DFT results

Q: What does hybrid DFT (HSE06) give for the (100) surface plane of Fe4Co3Pd (space group I4/mmm, No. 139) (7.7 Å thin film)?
A: The electronic DOS in a window of about ±0.2 eV centered on the Fermi energy is 0.234 states/eV per atom, the spin polarization P close to the Fermi level is -15.56 % and the maximum local spin moment is 3.349 μ_B.

Q: What does r2SCAN+SOC give for Bi substituting for Sn (site 3 of 6) in SiSn (space group Pm) (1 in 12) (remark: doubtful)?
A: The energy of substitution is 0.83 eV.

Task: estimate the DFT (LDA) result for Bi substituting for Mg (site 2 of 2) in MgS (space group Pmmn) (1 in 24).
Answer: net magnetic moment of the simulation cell (spin only) 1 μ_B and maximum local spin moment 0.530 μ_B

Q: What does DFT (PBEsol) give for the (110) surface plane of Mg2HfO4 (space group C2/m, No. 12) (12.6 Å thin film)?
A: The calculated bandgap is 3.16 eV.

Task: estimate the MACE-MPA-0 (machine-learned potential) result for ScMn2Al4 (space group I4/mmm, No. 139).
Answer: volume per atom 15.1 Å^3/atom

Q: What does hybrid DFT (HSE06) give for the (110) surface plane of Hf2Zr2TiN5 (space group I4mm, No. 107) (9.0 Å thin film)?
A: The electronic DOS in a window of about ±0.2 eV centered on the Fermi energy is 0.328 states/eV per atom.

Task: estimate the DFT (r2SCAN) result for the (001) surface plane of Ca2NbN3 (space group C2/c, No. 15) (10.5 Å thin film).
Answer: specific surface energy 1.46 J m-2

Task: estimate the PET-OMAD-S (machine-learned potential) result for Nb6VPt (space group I4/mmm, No. 139).
Answer: lowest zone-center optical phonon frequency (negative if imaginary) 101.9 cm^-1